Formula; Space group; System; Theory; Remark; Result
Y4RuIr; C2/c; Pd substituting for Ir, 1 in 4; PBEsol; -; D(E) averaged from about 0.4 eV below to about 0.4 eV above EF 0.867 states/eV per atom
Rb₃AlF₆; I4/m; -; HSE06; -; "calculated widest band gap in the vicinity of the Fermi level 8.579 eV; calculated HOMO-LUMO gap 8.579 eV"
LaSc₂Ga₂; I4/mmm; (100) facet, slab thickness = 4.4 Å; PBEsol; -; D(E) averaged from about 0.2 eV below to about 0.2 eV above EF 1.095 states/eV per atom
Hg₄ZnSe₂Te₃; R3m; (11-20) facet, slab thickness = 8.9 Å; HISS; -; calculated minimum vertical band gap 1.679 eV
CoNiCu₂; P3m1; -; r²SCAN; -; lowest q = 0 optical phonon frequency ν_opt (minus sign if imaginary) 83.48 cm^-1
IrNiGe₂; Pmc2₁; -; PBEsol; -; formation enthalpy -0.36 eV per atom
BaPd₆Ge₄; P-6m2; gallium on the germanium site (Ga_Ge) (9-fold site), 1 out of 12; r²SCAN+SOC; -; D(E) averaged from about 0.4 eV below to about 0.4 eV above EF 0.396 states/eV per atom
Ga₃Al₅P₈; Amm2; neutral phosphorus-site vacancy (V_P) (site 6 of 6), 32-atom simulation cell; EV93; doubtful; total spin magnetic moment of the cell 1.001 Bohr magnetons